Computed values

Calculations on Ga8PtSc2 in P4/mmm with r2SCAN meta-GGA yield an energy width ΔE of the hyperbolic window of 0.00 eV and a mean ε2 over 800–2500 nm (interband only, no Drude term) of 37.
With r2SCAN meta-GGA, we obtain for AuRbSiH6 in P1 a dNN(Si–H) of 1.47 Å, a dNN(Au–H) of 1.64 Å and a dNN(Rb–H) of 2.72 Å.
With r2SCAN+rVV10, we obtain for the 193Ir Mössbauer spectrum of Pt2IrO6 in C2/m an Ir isomer shift relative to Ir metal of -0.91 mm/s.
With r2SCAN+rVV10, we obtain for KAg3Cl4 in I-42m an E above hull of 43 meV atom⁻¹, a cohesive energy of 2.99 eV atom⁻¹ and a ρ_calc of 4.42 g cm⁻³.
Calculations on Zn4La3Sr in P4/mmm with r2SCAN meta-GGA yield a N(EF) of 0.71 per eV per atom.
Calculations on AgCaSb in P-62m with r2SCAN meta-GGA yield an interband part of Im ε(ω) at a photon energy of 3 eV of 18 and an interband part of Im ε(ω) at a photon energy of 5 eV of 5.2.
Calculations on Y4La in Cmmm with r2SCAN meta-GGA yield a largest magnetic moment from the spin density integrated over an atomic sphere of 0.21 μ_B.
Calculations on TiMn2BaSi2O10 in P21/m with r2SCAN+U yield a valence band effective density of states Nv at room temperature of 4e+20 cm^-3, a separation of the two highest valence bands in the VBM spin channel of 0.01 eV and an energy separation between the spin-up and spin-down valence-band maxima of 0.69 eV.